Simulation summary

GGA-PBEsol predicts that PdTa2S4TeSe (space group Cm, #8) (remark: doubtful: it includes the strain energy of another functional's geometry) has an alloy formation enthalpy from the Cm parent compounds PdTa2S4Se2 and PdTa2S4Te2 of -1.511 meV atom⁻¹.